Calculated properties

Within r2SCAN+rVV10, C20H26N4O6S2 in P-1 is found to have an energy separation ΔE to the next valence band of 0.12 eV.
Ca₄BiI₅ in #12 was studied in r2SCAN+rVV10, where its energy separation ΔE to the next valence band equals 0.54 eV.